With PBE+D3(BJ), we obtain for InGaAsSb (space group P3m1, No. 156) ((10-10)-plane biaxial strain: -1.6%) a calculated E_gap of 0.00 eV.

With GFN1-xTB (tight binding), we obtain for ZrSi4C5 (space group P3m1, No. 156) a calculated lowest direct band-gap energy E_dir of 1.125 eV.

With LDA (VWN), we obtain for TaNbC2 (space group P-6) (+2.25% uniaxial strain along [0001]) an electronic density of states near the Fermi level (within about 0.4 eV) of 0.553 states/eV per atom.

With DFT-PBE, we obtain for Cu6GaBi (space group P-6m2) (-0.5% biaxial strain in the (0001) plane) (remark: doubtful) a strain energy E_s of 0.402 meV per atom.

Calculations on Pb2TiTaO6 (space group P4/mmm, No. 123) (uniaxial strain ε = +0.8% along [110]) with DFT-PBE yield a lattice parameter along the a axis of 4.040 Å, a c-axis lattice parameter of 8.082 Å, a mass density of 9.307 g/cm3, a ⟨d_NN⟩ of 2.159 Å, a distance from titanium to the closest atom in its first coordination shell of 2.020 Å and a maximum first-shell bond length around titanium of 2.030 Å.

With MACE-MPA-0 (machine-learned potential), we obtain for Pb2TiSnO6 (space group I4mm) (-1% biaxial strain in the (001) plane) (remark: doubtful: it relaxed to a cell whose proportions differ from the given one's by over 8%) a strain energy E_s of -4.140 meV per atom and an avg. in-plane stress (+ = tension) of 4.686 GPa.

With DFT-PBE, we obtain for TiSiO4 (space group P-3m1) (on the lattice of GeSiO4) a ⟨d_NN⟩ of 1.658 Å and an average distance from the Ti site to its 4 nearest neighbors of 1.742 Å.

Calculations on Li6CSe (space group P-6m2, No. 187) (under 6 GPa) with PET-OMAD-S (machine-learned potential) yield a volume of 11.5 Å^3/atom.